DFT results

r2SCAN+rVV10 gives tetragonal BiOI [P4/nmm] a shear modulus G of 22 GPa and a Young's modulus E of 56 GPa.